First-principles data

When ScPdAuZn(1 1 0) surface (No. 216) (13.5 Å film) is calculated with HISS+SOC, the work function is 4.1 eV. We ran LDA on the (110) surface of Ta2Mo (I4/mmm) (6.8 Å film) and found that its work function is 4.5 eV. We ran PBEsol on Mg4YCu2(10-11) surface (No. 166) (4.1 Å film) and found that its work function is 3.5 eV. We ran PBEsol+SOC on the (100) surface of UCuC2 (P4/nmm) (3.5 Å film) and found that its work function is 3.2 eV. We ran r2SCAN+SOC on Hf4GaSnN2(11-20) surface (No. 187) (8.0 Å film) and found that its work function is 3.5 eV. We ran HSE06 on the (110) surface of SrZrPt2 (P4/mmm) (9.6 Å film) and found that its work function is 3.0 eV. We ran HSE06 on Zr2Sn(1 0 0) surface (No. 62) (8.9 Å film) and found that its work function is 3.6 eV. We ran LDA on a (110)-oriented slab of Zr2NbAg (about 7 Å thick) and found that its work function is 3.9 eV.